First-principles data

* CdO(001) slab (space group Fm-3m), 16.5 Å thick film: DFT-PBEsol share of 589 nm light that the free film absorbs 6.223 %, share of 193 nm light that the free film absorbs 21.17 %